At the transition-state theory on r2SCAN+rVV10 level, the reaction CH3O3S* + H2 → MeSO3H + H* at a full inhibitor layer of methanesulfonic acid (bound by MeSO3H → CH3SO3* + ½ H2; 6.1 per nm²) on clean (110) surface of tungsten (cell footprint 1.48 nm², gas pressure set to 10 Pa) (remark: this method missed its lab check on layers' densities and losses) shows a k<sub>B</sub> T² d ln k<sub>des</sub>/dT for the gaseous product at 250 °C of 0.70 eV, a log10 of the pre-exponential of the product desorption step in s⁻¹ at 250 °C of 18.7 and a 250 °C desorption rate constant of the gaseous product, as log10(k/s⁻¹) of 11.9. According to HSE06 on r2SCAN geometries, a Ga atom (bonded to 4 O; 3.71 Å from the defect) at an O vacancy holding one H (charge +1; as H on metal; the missing O was bonded to 1 In, 2 Ga and 1 Zn; nearest metals Ga at 2.0 Å, Ga at 2.2 Å, Zn at 2.2 Å, In at 2.6 Å and Ga at 2.9 Å) in amorphous indium gallium zinc oxide with an atomic ratio of In:Ga:Zn = 2:3:1 (remark: such values missed their lab check; a learned potential made the glass; includes a lasting rearrangement of the glass; the sign means little, as η is near 1) has a NQCC C_Q for Ga-71 of 7.7 MHz. According to r2SCAN-D4//ωB97X-D3(BJ), the gas-phase dissociative electron attachment e⁻ + Si(OMe)3(OtBu) → Si(OMe)2(OtBu) + OCH3⁻ (remark: not checked against measurements) has a minimum energy thermochemically required for the reaction at 0 K of 3.58 eV. According to HSE06+D3(BJ)//r2SCAN+rVV10, a 4-atom Cu cluster on Si(110), with one H on each top Si atom (lowest form found, unreacted with the surface) (remark: the same calculation in r2SCAN+rVV10 missed its lab check; rests on an intact structure that is metastable against reacting with the surface) has an E<sub>b</sub>/n relative to isolated adatoms (positive = attractive) of 0.73 eV, an average binding energy per atom of the supported cluster, free-atom reference (positive = bound) of 2.02 eV and a fragmentation energy, N → 2 + 2 atoms, both fragments adsorbed of 1.53 eV. At the RPBE + transition-state theory with a kT/h prefactor level, ordinary Si–O bond in the vicinity of the interface of amorphous SiO<sub>2</sub> on amorphous InGaZnO<sub>4</sub> (0.4 Å into the amorphous InGaZnO4 from interface 1, total charge 0, reaction: Si-O + H2 → Si-H + H-O) (remark: one path at one site in one model; not checked against measurements) shows a log10 k<sub>f</sub> (k<sub>f</sub> in s⁻¹, ZPE-corrected) at 125 °C of -6.9, a log10 k<sub>f</sub> (k<sub>f</sub> in s⁻¹, ZPE-corrected) at 400 °C of 1.4, a log10 of the ZPE-corrected reverse rate constant in s⁻¹ at 125 °C of -6.1 and a log10 of the ZPE-corrected reverse rate constant in s⁻¹ at 400 °C of 1.9. At the transition-state theory on optB88-vdW//r2SCAN+rVV10 level, tricarbonyl(2,3-dimethylbutadiene)ruthenium adsorbed on a full inhibitor layer of butylphosphonic acid (bound by BuPO3H2 → PC4H10O3* + ½ H2; 5.7 per nm²), less one molecule per cell, on clean (0001) surface of ruthenium (cell footprint 1.57 nm², gas pressure set to 10 Pa) (remark: not checked against measurements; the reference layer relaxed to a lower form; with estimated vibrations) shows a log10 of the equilibrium fractional coverage by the intact molecule at 250 °C, ignoring reactions of -9.4. According to transition-state theory on rev-vdW-DF2//r2SCAN+rVV10, the reaction C6H6N* + H2 → aniline + H* at a full inhibitor layer of aniline (bound by aniline + OH* → C6H6N* + H2O; 4.5 per nm²) on amorphous Al<sub>2</sub>O<sub>3</sub> surface with an OH density of 7.2 nm⁻² (cell footprint 1.11 nm², gas pressure set to 10 Pa) (remark: r2SCAN+rVV10 missed its lab check on layers' densities and losses; one patch of a glass that a learned potential made; the slab has a lower form) has a k<sub>B</sub> T² d ln k/dT for the reaction from the adsorbed state at 250 °C of 1.69 eV, a log10 of the forward rate constant from the adsorbed state (s⁻¹) at 250 °C of -4.6, a decadic logarithm of the reverse reaction rate constant, k in s⁻¹, at 250 °C of 7.5 and a lg of the reactive collision probability at the surface at 250 °C of -18.9. At the optB88-vdW//rev-vdW-DF2 level, SiFCH<sub>3</sub> adsorbed on the Si/Ti-terminated Ti<sub>5</sub>Si<sub>3</sub>(0001) surface (remark: the same calculation in rev-vdW-DF2 missed its lab check; the program warned about an electronic state) shows a formation energy ΔE<sub>f</sub> with respect to gaseous CH<sub>4</sub>, SiH<sub>4</sub>, HF and H<sub>2</sub> of -2.33 eV. At the r2SCAN with semicore states level, an O atom (bonded to 1 In, 1 Ga and 1 Zn at 1.84 to 2.17 Å) in amorphous indium gallium zinc oxide with an atomic ratio of In:Ga:Zn = 2:1:2 (pristine, quenched model 1) (remark: such values missed their lab check; a learned potential made the glass) shows an electric quadrupole coupling constant C_Q of the O-17 nucleus of 3.57 MHz. According to HSE, the Zn<sub>In</sub> defect in cubic InAs in F-43m, no. 216 (charge state -1) (remark: its small supercell probably lowers the symmetry) has a direction-independent on-site spring constant k of zinc of 5.5 eV/Å². At the HSE06 on r2SCAN geometries level, an O atom (bonded to 1 In and 3 Zn; 3.38 Å from the defect) at an O vacancy (charge +2; the missing O was bonded to 1 In, 1 Ga and 1 Zn; nearest metals Ga at 2.1 Å, In at 2.5 Å, Zn at 2.5 Å, In at 3.3 Å and Ga at 3.4 Å) in amorphous InGaZnO4 of low density (4.75 g/cm³) (remark: such values missed their lab check; a learned potential made the glass) shows an electric quadrupole coupling constant C_Q of the O-17 nucleus of -1.66 MHz. According to transition-state theory on rev-vdW-DF2//r2SCAN+rVV10, the reaction [C5H12O2Si]H* + RuO4 → [C5H12O2Si]ORuO2(OH)* at a full inhibitor layer of trimethoxy(propyl)silane (bound by Si(nPr)(OMe)3 + H* → SiC5H13O2* + CH4O; 2.8 per nm²) on amorphous SiO<sub>2</sub> surface with an OH density of 4.1 nm⁻² (cell footprint 1.45 nm², gas pressure set to 10 Pa) (remark: not checked against measurements; an unconfirmed saddle; one patch of a glass that a learned potential made; the product can fall back, so it assumes a further step that takes 1 s; the slab has a lower form; with estimated vibrations) has a log10(r<sub>net</sub> / s⁻¹) per site at 150 °C, competing reactions neglected of -4.8, a log10(r<sub>net</sub> / s⁻¹) per site at 250 °C, competing reactions neglected of -4.8 and a log10(r<sub>net</sub> / s⁻¹) per site at 350 °C, competing reactions neglected of -5.9. According to ωB97M-V//ωB97X-D3(BJ), the gas-phase dissociative electron attachment e⁻ + Zr(SiMe3)Cl3 → Zr(SiMe3)Cl2⁻ + Cl (remark: not checked against measurements) has a minimum energy thermochemically required for the reaction at 0 K of 3.65 eV. According to harmonic transition-state theory on RPBE//rev-vdW-DF2, the decomposition of adsorbed Al(CH<sub>3</sub>CH(CH<sub>2</sub>)CH<sub>3</sub>)3I to adsorbed Al(CH<sub>3</sub>CH(CH<sub>2</sub>)CH<sub>3</sub>)2I and adsorbed CH<sub>3</sub>CH(CH<sub>2</sub>)CH<sub>3</sub> on Al<sub>3</sub>Sc(111) terminated by both Al and Sc (remark: an adsorbate has partly split) has a log10 k<sub>f</sub>(200 °C) in s⁻¹ of 5.0, a log10 k<sub>f</sub>(300 °C) in s⁻¹ of 6.3, a log10 k<sub>f</sub>(400 °C) in s⁻¹ of 7.2 and a log10 of the reverse rate constant in s⁻¹ at 300 °C, per site at unit coverages of 3.5. At the r²SCAN level, Pd in bcc Mo at the Σ = 3 symmetric tilt boundary, GB plane (111), rotation axis [1-10] (1 solute atom per 0.69 nm²) (remark: not checked against measurements) shows an E(solute at its as-cleaved free-surface site) − E(solute on a substitutional site in bulk Mo) of -1.58 eV. At the RPBE//rev-vdW-DF2 level, the reaction HI* + Cl* → HCl* + I* on Cu(111) (remark: not checked against measurements) shows a reaction energy at infinite separation of the adsorbed species of -0.68 eV. According to ωB97M-V/C-PCM//B3LYP-D4, Si–Si bond breaking by F⁻ attack on SiH<sub>2</sub>(OH)-SiF<sub>3</sub> in water (cluster model for Si) (3 extra explicit H2O, [etchant] = 1 M, associative pathway) (remark: this method missed its lab check; the change with temperature is unreliable) has a base-10 logarithm of the per-bond Eyring rate in s⁻¹ at 80 °C and an etchant concentration of 1 mol L⁻¹ of 7.7. According to r²SCAN, a single Ba impurity atom in fluorosilicate glass (FSG) (SiOF) with 7% F (charge state q = +2, lowest-energy site per supercell, averaged over supercells) (remark: the glass is a bond-switching model) has an atoms-in-molecules (AIM) charge on Ba of 1.79 e and a total magnetisation of 0 μB. At the r2SCAN on r2SCAN+rVV10 geometries level, a vacuum-separated ZrO<sub>2</sub> (101) slab containing 5 cation planes and constructed from the non-centrosymmetric orthorhombic structure (space group Pca2_1) (polar axis ∥ c, adsorbate-free, P+ and P− faces refer to the as-cut slab) (remark: not checked against measurements) shows an energy of the parent bulk crystal relative to the bulk monoclinic (P21/c) phase of 50.0 meV per cation. According to ωB97X-D3(BJ), a gas-phase ligand-exchange intermediate (reactants CuCl + Al(CH<sub>3</sub>)<sub>3</sub>, products Cu(CH<sub>3</sub>) + Al(CH<sub>3</sub>)<sub>2</sub>Cl) (S = 0, new bonds formed and old bonds not yet broken) has an Al-Cl internuclear distance for the bond formed in going from reactants to products of 2.38 Å and a Mayer bond order of the new Al–Cl bond made by the reaction of 0.55. At the r2SCAN+rVV10 level, wurtzite GaN with substitutional Ca on 6.25% of cations, charge-compensated by N vacancies on 2.08% of the N sublattice (stress-free, single Ga<sub>45</sub>Ca<sub>3</sub>N<sub>47</sub> special quasirandom structure, lowest-barrier path found without constraints for polarization reversal in 48 formula units) shows a volume per cation site at the transition state of 23.81 Å³, a c/a ratio at the transition state of 1.636 and a calculated bandgap energy (at the transition state) of 1.33 eV. At the ωB97X-D3(BJ) level, gaseous MoBr(CO)4⁻ (singlet, anion of: bromotetracarbonylmolybdenum) shows a θ<sub>max</sub>(C–Mo–C) of 173 deg. According to ωB97M-V/SMD//B3LYP-D4 with no outer waters, the monocation [MnCl<sub>2</sub>(H<sub>2</sub>O)<sub>4</sub>]⁺ in water solution (octahedron, 2S+1 = 5) has a Mn IAO atomic charge of 1.57 e, an average intrinsic atomic orbital (IAO) charge per Cl ligand of -0.54 e, a mean IAO partial charge on the H₂O ligands of 0.13 e, a maximum hydrogen IAO charge of 0.442 e and a Mn spin population of 3.96. At the RPBE + defect scattering theory level, Ni vacancy in Ni2Al3 in P-3m1 (remark: not checked against measurements) shows a Δρ<sub>0</sub>,avg/c in the dilute limit of 10.4 μΩ cm per at.%.